First-principles data

| Crystal | Space group | Method | Calculated band gap [eV] |
|---|---|---|---|
| MgS3Sn | C2/c | HSE | 2.1 |